DFT results

| Compound | Symmetry | System | Theory | Result |
|---|---|---|---|---|
| Nb3ReS4Se4 | P3m1, No. 156 | - | GFN1-xTB (tight binding) | V/N 17.0 Å³/atom |
| Na3SbSe4 (sodium selenoantimonate) | I-43m, No. 217 | keeping the Na3SbS4 lattice | revTPSS | calculated energy gap 1.07 eV |